Simulation summary

## strontium zinc nitride Sr<sub>3</sub>ZnN (space group Pm-3m, cubic)
PBEsol results
ΔH<sub>f</sub>: -0.35 eV per atom

## Ga<sub>4</sub>BAs<sub>5</sub> (space group I-4m2, tetragonal)
PET-OMat-S+D3(BJ) (machine-learned potential) results
ΔH<sub>f</sub>: -0.13 eV per atom

## ZrAuGa (space group F-43m)
PBEsol results
ΔH<sub>f</sub>: -0.59 eV per atom

## Nb3C2 (space group P4/mbm)
r²SCAN results
ΔH<sub>f</sub>: -0.29 eV per atom

## francium gallium sulfide FrGaS<sub>2</sub> (space group C2/c, monoclinic)
PET-MAD-S 1.6+D3(BJ) (machine-learned potential) results
ΔH<sub>f</sub>: -1.28 eV per atom

## Ge<sub>3</sub>C<sub>5</sub> (space group P1, triclinic)
r²SCAN results
ΔH<sub>f</sub>: 0.76 eV per atom

## W<sub>2</sub>Nb<sub>2</sub>CN<sub>3</sub> (space group Amm2, orthorhombic)
HSE06 results
remark: doubtful: it includes the strain energy of another functional's geometry
ΔH<sub>f</sub>: -0.73 eV per atom

## ZrSn<sub>2</sub>Ga intermetallic (space group I4/mmm, tetragonal)
LDA results
ΔH<sub>f</sub>: -0.31 eV per atom

## barium rhodium germanide BaRhGe<sub>3</sub> (space group I4mm, tetragonal)
MACE-MPA-0 (machine-learned potential) results
ΔH<sub>f</sub>: -0.56 eV per atom

## cesium strontium magnesium bromide Cs<sub>2</sub>SrMgBr<sub>6</sub> (space group Fm-3m, cubic)
r²SCAN results
ΔH<sub>f</sub>: -2.19 eV per atom

## Mg<sub>5</sub>PdIn intermetallic (space group P4/mmm, tetragonal)
r²SCAN results
ΔH<sub>f</sub>: -0.30 eV per atom

## cadmium zinc lead oxide CdZnPbO<sub>4</sub> (space group Imma, orthorhombic)
optB88-vdW results
remark: doubtful: it includes the strain energy of another functional's geometry
ΔH<sub>f</sub>: -1.34 eV per atom

## AlScCu2O2Te2 (space group P4mm)
r²SCAN results
ΔH<sub>f</sub>: -1.45 eV per atom

## HRhO<sub>2</sub> (space group Pmn2<sub>1</sub>, orthorhombic)
r2SCAN+D3(BJ) results
ΔH<sub>f</sub>: -0.92 eV per atom

## ordered Ba<sub>0.5</sub>Sr<sub>0.5</sub>Cu<sub>2</sub> (space group P6/mmm, hexagonal)
PBEsol results
ΔH<sub>f</sub>: 0.02 eV per atom

## yttrium copper boride YCu<sub>3</sub>B<sub>2</sub> (space group P6/mmm, hexagonal)
LDA results
remark: doubtful: it includes the strain energy of another functional's geometry
ΔH<sub>f</sub>: -0.01 eV per atom

## Li<sub>2</sub>SiS<sub>3</sub> (space group Imm2, orthorhombic)
r²SCAN results
ΔH<sub>f</sub>: -1.20 eV per atom

## scandium zirconium sulfide ScZrS (space group P4/nmm, tetragonal)
HSE06 results
ΔH<sub>f</sub>: -1.30 eV per atom

## In<sub>2</sub>GaBSb<sub>2</sub>As<sub>2</sub> (space group Pmm2, orthorhombic)
PBEsol results
ΔH<sub>f</sub>: 0.10 eV per atom

## CdHg<sub>3</sub>SeS<sub>2</sub>Te (space group Cm, monoclinic)
HSE06 results
ΔH<sub>f</sub>: -0.34 eV per atom

## chalcopyrite BeSiN2 (space group I-42d)
MS-B86bl results
ΔH<sub>f</sub>: -1.15 eV per atom

## calcium magnesium phosphide CaMg<sub>2</sub>P<sub>2</sub> (space group P-3m1, trigonal)
r²SCAN results
ΔH<sub>f</sub>: -1.14 eV per atom

## beryllium zinc sulfide BeZnS<sub>2</sub> (space group Cm, monoclinic)
vdW-DF-cx results
remark: doubtful: it includes the strain energy of another functional's geometry
ΔH<sub>f</sub>: -1.04 eV per atom

## SrLuAuS3 (space group Cmcm)
vdW-DF results
remark: doubtful: it includes the strain energy of another functional's geometry
ΔH<sub>f</sub>: -1.70 eV per atom

## Ba4AgZn (space group P4/mmm)
PET-OMat-S (machine-learned potential) results
ΔH<sub>f</sub>: -0.15 eV per atom

## Pb<sub>4</sub>S<sub>3</sub>O<sub>5</sub> (space group P1, triclinic)
LDA results
ΔH<sub>f</sub>: -0.60 eV per atom

## Ga<sub>7</sub>AlAs<sub>7</sub>Bi (space group R3m, rhombohedral)
PET-MAD-S 1.6+D3(BJ) (machine-learned potential) results
ΔH<sub>f</sub>: -0.38 eV per atom

## Ni5In (space group P-62m)
r²SCAN results
remark: doubtful
ΔH<sub>f</sub>: 0.02 eV per atom

## K3ScCl6 (space group R-3)
HSE06 results
ΔH<sub>f</sub>: -2.23 eV per atom

## cadmium zinc oxide Cd<sub>5</sub>ZnO<sub>6</sub> (space group P-4m2, tetragonal)
PBEsol results
ΔH<sub>f</sub>: -1.00 eV per atom

## silver magnesium tin chloride Ag<sub>2</sub>MgSnCl<sub>6</sub> (space group R3, rhombohedral)
PBEsol results
ΔH<sub>f</sub>: -1.04 eV per atom

## RbLaTl₂Br₆ (space group R3)
r²SCAN results
ΔH<sub>f</sub>: -1.81 eV per atom